Task: estimate the HSE06 result for GaBiS4 in Cmmm.
Answer: density of states N(E) averaged over approximately E_F ± 0.2 eV 0.271 states/eV per atom

Q: What does r²SCAN give for Nb3Sb in Pm-3n (+1% [001] uniaxial strain)?
A: The density of states N(E) averaged over approximately E_F ± 0.2 eV is 0.496 states/eV per atom, the E_strained − E_unstrained is 1.510 meV/atom and the tension-positive uniaxial stress is 2.804 GPa.